trigonal NiPdCo₄ [P3m1] by r²SCAN => magnetic moment 1.40 μB per atom